| Compound | Symmetry | System | Functional | Remark | Result |
|---|---|---|---|---|---|
| orthorhombic CrTe2 | Pnnm | +1% biaxial strain in the (001) plane | PBEsol+DMFT | not the ground state | largest lasting moment of a d shell in the paramagnet 2.659 μB; largest instantaneous moment of a d shell 3.066 μB |
| C4H8N3O4As | P1 | - | rVV10 | - | energy of formation -0.54 eV/atom |